Simulation summary

* Na2AgAs (No. 63): r2SCAN + SOC (remark: The undoped crystal's own electrons and holes change the coefficient by 10 μV/K or more up to 10¹⁸ per cm³ at 900 K, and the second set's often at heavier doping and lower temperature too. Those values hang on the gap, and on giving electrons and holes the same relaxation time. r2SCAN usually makes a gap too narrow. HSE06 gives these bands a gap of 1.22 eV) undoped conductivity σ divided by scattering time τ at 600 K 0.00051 ×10¹⁸ per Ω m s, undoped conductivity σ divided by scattering time τ at 900 K 0.026 ×10¹⁸ per Ω m s